Simulation summary

[GGA-PBEsol] CaTi4P6O24 (R-3), neutral Ti vacancy (site 1 of 2), 35-atom cell, from the pure elements: defect formation enthalpy ΔHf = 17.22 eV
[GGA-PBE] Ta₂Ti₂C₃ (R3m), neutral carbon vacancy (V_C) (site 3 of 3), 28-atom cell, from the pure elements (remark: doubtful: it includes the strain energy of another functional's geometry): defect formation enthalpy ΔHf = 0.69 eV
[GGA-PBEsol] NiGa2S4, neutral S vacancy (4-fold site) in a sheet, 28-atom cell, from the pure elements: defect formation enthalpy ΔHf = 1.17 eV
[PET-OMat-S (machine-learned potential)] Cu₂NF (P4̄m2), neutral nitrogen vacancy (V_N), 32-atom cell, from the pure elements: defect formation enthalpy ΔHf = -1.81 eV
[AM05] SnPbSSe (R3m), neutral selenium interstitial (Seᵢ), 28-atom cell, from the pure elements (remark: doubtful: it includes the strain energy of another functional's geometry): defect formation enthalpy ΔHf = 1.18 eV
[PBE+D3(BJ)] Ga₄TeSe₃ (P3m1), neutral selenium vacancy (V_Se) (site 2 of 3), 32-atom cell, from the pure elements (remark: doubtful): defect formation enthalpy ΔHf = 3.05 eV
[GGA-PBE] Al₇PtTi₄ (Pmmm), neutral aluminum vacancy (V_Al) (site 3 of 5), 24-atom cell, from the pure elements: defect formation enthalpy ΔHf = 2.36 eV
[GGA-PBEsol] VTi₃O₈ (C2/m), neutral oxygen vacancy (Vac_O) (site 1 of 3), 36-atom cell, from the pure elements: defect formation enthalpy ΔHf = 4.38 eV
[r2SCAN+D3(BJ)] PtZrS₂Se₂ (P3m1), neutral selenium-on-platinum antisite defect (Se_Pt), 24-atom cell, from the pure elements: defect formation enthalpy ΔHf = 2.19 eV
[r2SCAN+D3(BJ)] Bi₂BrI₅ (Cm), neutral bromine-on-iodine antisite defect (Br_I) (site 1 of 3), 24-atom cell, from the pure elements (remark: doubtful: it includes the strain energy of another functional's geometry): defect formation enthalpy ΔHf = -0.33 eV
[GGA-PBEsol] ZrNb3C4 (R-3m), neutral C interstitial, 32-atom cell, from the pure elements (remark: doubtful: it includes the strain energy of another functional's geometry): defect formation enthalpy ΔHf = 4.25 eV
[MACE-MPA-0 (machine-learned potential)] Ge₃N₄ (P31c), neutral nitrogen vacancy (V_N) (site 4 of 4), 28-atom cell, Ge-rich: defect formation enthalpy ΔHf = 1.70 eV
[PET-OMat-S+D3(BJ) (machine-learned potential)] NbTaP₂ (Imm2), neutral tantalum-on-niobium antisite defect (Ta_Nb), under -2% of biaxial strain in the (001) plane ({001} on the underlying tetragonal axes), 36-atom cell, from the pure elements: defect formation enthalpy ΔHf = 0.10 eV
[PET-MAD-S 1.6 (machine-learned potential)] V₂Hf₂GeSi (P4mm), neutral silicon-on-germanium antisite defect (Si_Ge), 24-atom cell, from the pure elements: defect formation enthalpy ΔHf = -0.27 eV
[revPBE] ZnCdSSe (R3m), neutral sulfur vacancy (V_S), 28-atom cell, from the pure elements (remark: doubtful: it includes the strain energy of another functional's geometry): defect formation enthalpy ΔHf = 2.06 eV
[GGA-PBE] Mg2ZnO3 (P-3m1), neutral H interstitial, under +3% of biaxial strain in the (0001) plane ({111} on the underlying cubic axes), 24-atom cell, from the pure elements (remark: doubtful: it includes the strain energy of another functional's geometry): defect formation enthalpy ΔHf = 2.87 eV
[r2SCAN+D4] AlGa₂InO₆ (Cm), neutral gallium vacancy (V_Ga) (6-fold site), 30-atom cell, from the pure elements (remark: doubtful: it includes the strain energy of another functional's geometry): defect formation enthalpy ΔHf = 9.78 eV
[GGA-PBEsol] Ti₄CN₃ (Pm3̄m), neutral titanium vacancy (V_Ti) (next to 6 N), 32-atom cell, from the pure elements: defect formation enthalpy ΔHf = 4.21 eV
[LDA] Fe₄Si₃Ge (R3), neutral silicon-on-iron antisite defect (Si_Fe) (next to 6 Fe, 1 Ge and 6 Si), 32-atom cell, from the pure elements (remark: doubtful: it includes the strain energy of another functional's geometry): defect formation enthalpy ΔHf = 1.77 eV
[SevenNet-0 (machine-learned potential)] GaRhLi₂ (I4̄m2), neutral rhodium-on-gallium antisite defect (Rh_Ga), under -3% of biaxial strain in the (001) plane, 32-atom cell, from the pure elements: defect formation enthalpy ΔHf = 1.78 eV
[GGA-PBEsol] In₆PAs₅ (Cm), neutral indium-on-arsenic antisite defect (In_As) (site 4 of 5), 36-atom cell, from the pure elements (remark: doubtful): defect formation enthalpy ΔHf = 2.10 eV
[LAK] Hf₄C₃N (Pm3̄m), neutral hafnium vacancy (V_Hf) (next to 4 C and 2 N), 32-atom cell, from the pure elements (remark: doubtful: it includes the strain energy of another functional's geometry): defect formation enthalpy ΔHf = 6.31 eV
[MACE-MPA-0 (machine-learned potential)] CaCH₂O₃Cl (C2/m), neutral chlorine vacancy (V_Cl), 32-atom cell, from the pure elements: defect formation enthalpy ΔHf = 2.12 eV
[MACE-MPA-0 (machine-learned potential)] BaSrH₄ (P4/mmm), neutral hydrogen vacancy (V_H), 24-atom cell, from the pure elements: defect formation enthalpy ΔHf = 0.65 eV
[PBE+D3(BJ)] Ga₂AsBi (C222), neutral gallium interstitial (Gaᵢ), under -1.5% of biaxial strain in the (110) plane (on the ordered crystal's own axes), 32-atom cell, from the pure elements (remark: doubtful: it includes the strain energy of another functional's geometry): defect formation enthalpy ΔHf = 0.85 eV
[MACE-MPA-0 (machine-learned potential)] PbHgTi₄C₂ (P6̄m2), neutral mercury-on-lead antisite defect (Hg_Pb), 32-atom cell, from the pure elements: defect formation enthalpy ΔHf = -0.31 eV
[vdW-DF-C09] MoW₃Te₈ (Pmm2), neutral molybdenum-on-tungsten antisite defect (Mo_W) (site 2 of 3), 24-atom cell, from the pure elements (remark: doubtful: it includes the strain energy of another functional's geometry): defect formation enthalpy ΔHf = -0.71 eV
[GGA-PBE] Ge3Si5 (Cm), neutral Si vacancy (site 1 of 5), 32-atom cell, Si-rich (remark: doubtful: it includes the strain energy of another functional's geometry): defect formation enthalpy ΔHf = 3.17 eV
[r²SCAN] HfTaSi2 (P4/mmm), neutral Si vacancy (next to 4 Hf and 2 Ta), 32-atom cell, from the pure elements: defect formation enthalpy ΔHf = 1.76 eV
[GGA-PBE] BiCuOTe (P4/nmm), neutral tellurium vacancy (V_Te), 32-atom cell, from the pure elements: defect formation enthalpy ΔHf = 2.06 eV
[r²SCAN] Al₂GaPAs₂ (P3m1), neutral phosphorus interstitial (Pᵢ), 24-atom cell, from the pure elements (remark: doubtful: it includes the strain energy of another functional's geometry): defect formation enthalpy ΔHf = 3.40 eV
[GGA-PBEsol] TiZr₂HfO₈ (Pm), neutral oxygen vacancy (V_O) (site 6 of 8), 24-atom cell, from the pure elements: defect formation enthalpy ΔHf = 5.41 eV